DFT results

compound, symmetry, method, ΔEf [eV/atom]
rhombohedral ZnInAsTe, "R3m, rhombohedral", DFT (PBEsol), -0.3
orthorhombic Pb5S3SeTe, "Imm2, orthorhombic", DFT (PBEsol), -0.5